crystal & symmetry & theory & result & observed \\
\hline
Bi2SnSe4 & Cmcm & r²SCAN+rVV10 & gap slope with pressure -33.2 meV/GPa; theoretical gap slope with log volume 1.44 eV; theoretical least direct gap slope with log volume 1.04 eV; hydrostatic bulk modulus 43.2 GPa & - \\
BiS & Pnma & r²SCAN+rVV10 & shear modulus 15.4 GPa; Young's modulus 39.2 GPa; Poisson ratio 0.27; density 7.27 g/cm³; hydrostatic bulk modulus 27.6 GPa; universal anisotropy index 2.7 & BiS (phase not stated): density = 7.7 g/cm³ \\
ScIn2Se4 & R-3m & r²SCAN+rVV10 & states at the Fermi level 0.53 per eV per atom & - \\
CuMnSbS4 & Imma & r²SCAN & elastic constant (C11) 122 GPa; elastic constant (C12) 37.2 GPa; elastic constant (C13) 60.5 GPa; elastic constant (C22) 133 GPa; elastic constant (C23) 71.5 GPa; elastic constant (C33) 94.3 GPa & - \\